Compound  Case  Theory  Remark  Result
gaseous Ga(acac)2  name: bis(acetylacetonato)gallium  binary-encounter-Bethe (BEB) theory on Hartree-Fock orbitals with an ωB97M-V threshold  not checked against measurements  peak electron-impact total ionization cross section (TICS) 30.2 Å²; electron impact energy at maximum σ<sub>ion</sub> 83 eV
wz-AlN with a cation-site Lu concentration of 33.3%  (0001) film at -1% biaxial strain, one quasi-random Al32Lu16N48 cell  HSE06 on r2SCAN+rVV10 geometries  this method missed its lab check  calculated band gap (counting any defect levels) 4.35 eV